Computed values

- S-decorated O vacancy near the interface of amorphous HfO2 on amorphous In3GaZn2O8, 0.5 Å into the a-In3GaZn2O8 from interface 1: TASK (remark: one site in one model; a metastable level in HSE06; the glass itself may hold the carrier; the same calculation in HSE06 missed its lab check) E(+2/+1) − EV, with EV of amorphous In3GaZn2O8 0.82 eV
- H-decorated O vacancy near the interface of amorphous Al2O3 on amorphous In3GaZn2O8, 1.3 Å into the a-In3GaZn2O8 from interface 1: HISS (remark: one site in one model; the glass itself may hold the carrier; the passivant doesn't stay bonded at the defect; includes a wider rearrangement of the stack; the same calculation in HSE06 missed its lab check) E(+3/+1) − EV, with EV of amorphous In3GaZn2O8 3.19 eV